DFT results

ωB97M-V/SMD//B3LYP-D4 gives the Ga-O cleavage reaction in the wet etch of Ga silicate by aqueous HF2⁻ (model cluster Ga(OH)2(H2O)-OSi(OH)3) (3 extra explicit H2O, [etchant] = 1 M, incoming ligand coordinates to the metal first) (remark: this method missed its lab check; the metal has fewer neighbors than in many solids, so may react far more easily than its film; the metal may hold too few waters; ωB97M-V's barriers on metals are below measured ones; forms with a further bridge, which can be much lower, were left out) a gas-phase electronic contribution to the activation free energy at 25 °C of 43.5 kJ mol⁻¹, an implicit solvation term in ΔG‡ (25 °C) of 4.6 kJ mol⁻¹, a zero-point correction to the Gibbs free energy barrier at 25 °C of -12.5 kJ mol⁻¹, a finite-temperature enthalpy correction to the Gibbs free energy barrier (without ZPVE) at 25 °C of -2.0 kJ mol⁻¹ and a ΔG‡ − ΔH‡ at 25 °C (entropic term, −TΔS‡) of 2.8 kJ mol⁻¹.

ωB97M-V/SMD//B3LYP-D4 gives the aqueous oxidation of the Ge-Ge bond of GeH(OH)2-GeH3 (a cluster model of germanium) by H2O2 (3 further explicit waters, etchant at 1 mol/L, multistep oxidation) (remark: this method missed its lab check; a lower path may exist; ωB97M-V's barriers for Ge and SiGe are far above those from measured etch rates) a gas-phase electronic contribution to the activation free energy at 25 °C of -12.1 kJ mol⁻¹, an implicit solvation term in ΔG‡ (25 °C) of 92.0 kJ mol⁻¹, a zero-point correction to the Gibbs free energy barrier at 25 °C of 2.5 kJ mol⁻¹, a finite-temperature enthalpy correction to the Gibbs free energy barrier (without ZPVE) at 25 °C of -3.5 kJ mol⁻¹ and a ΔG‡ − ΔH‡ at 25 °C (entropic term, −TΔS‡) of 60.5 kJ mol⁻¹.

ωB97M-V/SMD//B3LYP-D4 predicts that the aqueous cleavage of the Si-O bond of Si(OH)2F-OSi(OH)3 (a cluster model of SiO2) by acetic acid (3 further explicit waters, etchant at 1 mol/L, associative path) (remark: this method missed its lab check) has a gas-phase electronic contribution to the activation free energy at 25 °C of -7.3 kJ mol⁻¹, an implicit solvation term in ΔG‡ (25 °C) of 1.7 kJ mol⁻¹, a zero-point correction to the Gibbs free energy barrier at 25 °C of 13.0 kJ mol⁻¹, a finite-temperature enthalpy correction to the Gibbs free energy barrier (without ZPVE) at 25 °C of -4.5 kJ mol⁻¹ and a ΔG‡ − ΔH‡ at 25 °C (entropic term, −TΔS‡) of 68.0 kJ mol⁻¹.

ωB97M-V/SMD//B3LYP-D4 predicts that the aqueous cleavage of the Ge-O bond of GeH2(GeH3)-OH (a cluster model of germanium) by H2O2 (keeping its O-O bond) (with 3 extra explicit water molecules and 1 M etchant, via an associative route) (remark: this method missed its lab check) has a gas-phase electronic contribution to the activation free energy at 25 °C of 10.6 kJ mol⁻¹, an implicit solvation term in ΔG‡ (25 °C) of 32.5 kJ mol⁻¹, a zero-point correction to the Gibbs free energy barrier at 25 °C of 0.6 kJ mol⁻¹, a finite-temperature enthalpy correction to the Gibbs free energy barrier (without ZPVE) at 25 °C of -2.6 kJ mol⁻¹ and a ΔG‡ − ΔH‡ at 25 °C (entropic term, −TΔS‡) of 57.4 kJ mol⁻¹.

ωB97M-V/SMD//B3LYP-D4 gives HF-mediated Ge–O bond scission in the GeO2 model cluster GeF3-OGe(OH)3 in water (with 3 extra explicit water molecules and 1 M etchant, via an associative route) (remark: this method missed its lab check) a gas-phase electronic contribution to the activation free energy at 25 °C of -24.3 kJ mol⁻¹, an implicit solvation term in ΔG‡ (25 °C) of 56.8 kJ mol⁻¹, a zero-point correction to the Gibbs free energy barrier at 25 °C of -0.3 kJ mol⁻¹, a finite-temperature enthalpy correction to the Gibbs free energy barrier (without ZPVE) at 25 °C of -1.5 kJ mol⁻¹ and a ΔG‡ − ΔH‡ at 25 °C (entropic term, −TΔS‡) of 2.1 kJ mol⁻¹.